Q: What does PBEsol give for Y3GeTe2 (space group P-3m1)?
A: The frequency of the lowest Γ-point optical mode (negative values denote imaginary frequencies) is 79.59 cm-1, the basal-plane resistivity due to electron-phonon scattering at 300 K is 28.98 μΩ-cm, the ρph(300 K) along c is 26.12 μΩ-cm, the λep is 0.292 and the average distance an electron travels between collisions at 300 K is 8.335 nm.

Q: What does vdW-DF3-opt1 give for hexagonal CuCaAs (space group P6_3/mmc)?
A: The formation energy per atom is -0.86 eV/atom.